DFT results

## InP (F-43m) with 6.25% of the In atoms replaced by Sc (1.2×10²¹ cm⁻³), periodic array of neutral dopants, at the undoped r2SCAN+rVV10 lattice, no spin-orbit coupling
HSE06 on r²SCAN geometries results
remark: not checked against measurements
mean energy of the third-lowest Sc d level in the conduction band (above the valence band edge): 4.97 eV
bottom of the third-lowest Sc d level in the conduction band (above the valence band edge): 4.89 eV
top of the third-lowest Sc d level in the conduction band (above the valence band edge): 5.05 eV
filling of the third-lowest Sc d level in the conduction band: 0.0 %
share on Sc of the third-lowest Sc d level in the conduction band: 26 %

## amorphous multicomponent oxide with In, Ga and Zn cations in a mole ratio of 3:1:2, metal with the most spin at an O vacancy holding one H (charge 0; with one electron trapped on metals)
LAK on r²SCAN geometries results
remark: not checked against measurements; a learned potential made the glass; the isotropic part lacks core polarization; such forms are almost never the stable ones; most sites may ionize in a larger cell
¹¹⁵In A_iso, averaged over the 4 sites where that atom is In: 5882 MHz
lowest ¹¹⁵In Fermi contact hyperfine coupling over 4 sites where the metal in question is In: 2300 MHz
¹¹⁵In contact hyperfine constant (max over sites where that atom is In, N = 4): 7444 MHz
scatter (1σ) of the isotropic ¹¹⁵In hyperfine coupling over 4 sites where that is In: 2422 MHz

## the gas-phase dissociation AlMe2(SMe)⁺ → AlMe2 + SMe⁺ (rearranged)
ωB97M-V//ωB97X-D3(BJ) results
remark: not checked against measurements
dissociation energy at 0 K: 3.30 eV

## O vacancy decorated with 2 H atoms in the interfacial region of orthorhombic Hf0.5Zr0.5O2(100) on amorphous Al2O3, 0.0 Å into the amorphous Al2O3 from interface 1
DFT (r2SCAN) results
remark: one site in one model; not checked against measurements
binding energy (positive if bound) relative to 2 separate atoms of interstitial H 6.5 Å into the orthorhombic Hf0.5Zr0.5O2 (Fermi level at the CBM of orthorhombic Hf0.5Zr0.5O2): 1.10 eV

## Ta/Nb(100) (single adatom)
transition-state theory on RPBE with r²SCAN+rVV10's prefactor results
remark: the same calculation in r2SCAN+rVV10 missed its lab check on barriers
Γ_hop per path in the easiest direction at 25 °C: 0.00072 s⁻¹
Γ_hop per path in the easiest direction at 100 °C: 1.0 s⁻¹
Γ_hop per path in the easiest direction at 250 °C: 3800 s⁻¹
Γ_hop per path in the easiest direction at 400 °C: 370000 s⁻¹

## cubic OsAl [Pm-3m, no. 221], copper substituting for aluminum (Cu(Al))
optB86b-vdW on r²SCAN geometries results
remark: not checked against measurements
Cu impurity formation energy, referenced to bulk Cu and bulk Al: 2.02 eV

## TiSi2 [Fddd], C54 structure, axes b < a < c, in hydrostatic tension
DFT (r2SCAN) results
remark: past the first instability in r2SCAN
lowest vibrational frequency of a small supercell at 9% average linear strain (rigid translations removed, imaginary shown as negative): 1.43 THz

## GaAl7N8 [Cm], C on N's site, an ordered alloy, on the 2a site with 3 Al + 1 Ga neighbours at a mean 1.91 Å, in the growth that favours it most, with chemical potentials relative to the elements of 0 eV for C and -1.3 eV for N
r²SCAN with HSE06 band edges results
remark: not checked against measurements
defect formation energy at the valence band maximum (q = +2): 2.69 eV
defect formation energy at the valence band maximum (q = +1): 2.76 eV
defect formation energy at the valence band maximum (q = -1): 5.29 eV